Calculated properties

orthorhombic AuPt5Zn2 [Pbam]
functional: DFT (r2SCAN)
density of states at the Fermi level with spin-orbit coupling: 0.82 per eV per atom

monoclinic Ag2Ba6Ir [P21/c]
functional: DFT (r2SCAN)
density of states at the Fermi level with spin-orbit coupling: 0.68 per eV per atom

trigonal Br2CeLaSb [P3m1]
functional: r2SCAN+rVV10
density of states at the Fermi level with spin-orbit coupling: 0.58 per eV per atom

Sr3TaAs4 [Pnma]
functional: r2SCAN+rVV10
density of states at the Fermi level with spin-orbit coupling: 0.10 per eV per atom

TiSnSe4 [P2/m]
functional: r2SCAN+rVV10
density of states at the Fermi level with spin-orbit coupling: 0.25 per eV per atom

tetragonal AlCo2Hf2Ir2Mg [P-4m2]
functional: DFT (r2SCAN)
density of states at the Fermi level with spin-orbit coupling: 0.28 per eV per atom
E_coh (SOC): 5.64 eV/atom

YAm4O9 [Imm2]
functional: DFT (r2SCAN)
density of states at the Fermi level with spin-orbit coupling: 0.62 per eV per atom

orthorhombic La4SbTe3 [Cmmm]
functional: r2SCAN+rVV10
density of states at the Fermi level with spin-orbit coupling: 0.54 per eV per atom

rhombohedral BaCuIr2 [R3m]
functional: DFT (r2SCAN)
density of states at the Fermi level with spin-orbit coupling: 0.45 per eV per atom

tetragonal La2NiRh4Sn3 [P-4m2]
functional: DFT (r2SCAN)
density of states at the Fermi level with spin-orbit coupling: 0.62 per eV per atom

cubic Fe4IrW [F-43m]
functional: DFT (r2SCAN)
density of states at the Fermi level with spin-orbit coupling: 0.64 per eV per atom
E_coh (SOC): 5.37 eV/atom

orthorhombic Au3Bi2Mg8 [Cmmm]
functional: DFT (r2SCAN)
density of states at the Fermi level with spin-orbit coupling: 0.20 per eV per atom

monoclinic Au5Y4Zn3 [Pm]
functional: DFT (r2SCAN)
density of states at the Fermi level with spin-orbit coupling: 0.53 per eV per atom

rhombohedral Ca2IrZn3 [R-3m]
functional: DFT (r2SCAN)
density of states at the Fermi level with spin-orbit coupling: 0.58 per eV per atom
E_coh (SOC): 2.90 eV/atom

Ag2PbNiCl8 [P2/m]
functional: r2SCAN+U+rVV10
density of states at the Fermi level with spin-orbit coupling: 0.46 per eV per atom

monoclinic FeGa2Pt8 [C2/m]
functional: DFT (r2SCAN)
density of states at the Fermi level with spin-orbit coupling: 0.72 per eV per atom

tetragonal Hf2Pt3Zn [P4mm]
functional: DFT (r2SCAN)
density of states at the Fermi level with spin-orbit coupling: 0.30 per eV per atom
E_coh (SOC): 5.85 eV/atom

cubic Np3Te4 [I-43d]
functional: r2SCAN+rVV10
density of states at the Fermi level with spin-orbit coupling: 0.56 per eV per atom

rhombohedral Ce3Cs3S8Sn [R-3m]
functional: r2SCAN+rVV10
density of states at the Fermi level with spin-orbit coupling: 0.80 per eV per atom

orthorhombic Cu2Pd3Pt3 [Pmmm]
functional: DFT (r2SCAN)
density of states at the Fermi level with spin-orbit coupling: 0.92 per eV per atom

cubic EuTl3 [Pm-3m]
functional: DFT (r2SCAN)
density of states at the Fermi level with spin-orbit coupling: 0.76 per eV per atom

MgZrSn [Pnma]
functional: DFT (r2SCAN)
density of states at the Fermi level with spin-orbit coupling: 0.38 per eV per atom

La5Ir2Sn [I4/mcm]
functional: DFT (r2SCAN)
density of states at the Fermi level with spin-orbit coupling: 0.88 per eV per atom

hexagonal Au3Zr5 [P63/mcm]
functional: DFT (r2SCAN)
density of states at the Fermi level with spin-orbit coupling: 0.83 per eV per atom